DFT results

| Formula | Space group | System | Method | Reaction energy for hydrolysis to AsH3 [eV per H₂O] |
|---|---|---|---|---|
| BeSiAs2 | P-4m2, #115 | anion: As | DFT-r2SCAN | -2.15 |